* tetragonal Zn4Mg8Sr [I4/mmm], neutral strontium vacancy (V_Sr), 52-atom host supercell, chemical potentials taken from the elemental phases: PBEsol defect formation energy 2.1 eV